Calculated properties

Calculations on In2PSb (space group Cm) with PBEsol+D3 (remark: doubtful: it includes the strain energy of another functional's geometry) yield a formation energy from the elements of -0.12 eV/atom.
With DFT (r2SCAN), we obtain for RhIrMo2 (space group I4/mmm, tetragonal) a formation energy from the elements of -0.26 eV/atom.
Calculations on Ag3PO4 (space group I-42m, tetragonal) with DFT (LDA) yield a formation energy from the elements of -1.21 eV/atom. In experiments on Ag3PO4 (cubic, P-43n), the formation enthalpy is -990 kJ/mol, or -1.28 eV/atom (298 K).
Calculations on Sc3Rb2KTe6 (space group Cm, monoclinic) with WC (remark: doubtful: it includes the strain energy of another functional's geometry) yield a formation energy from the elements of -1.23 eV/atom.
With DFT (r2SCAN), we obtain for ordered Ta0.5Nb1.5Sn (space group Amm2, orthorhombic) a formation energy from the elements of -0.16 eV/atom.
Calculations on SnMnTl2S4 (space group I-42m, tetragonal) with MACE-MPA-0 (machine-learned potential) yield a formation energy from the elements of -0.44 eV/atom.
With PET-OMat-S (machine-learned potential), we obtain for AuNi4 (space group C2/m, monoclinic) a formation energy from the elements of 0.16 eV/atom.
Calculations on Co3ZnY2 (space group R-3m, rhombohedral) with DFT-PBEsol yield a formation energy from the elements of -0.20 eV/atom.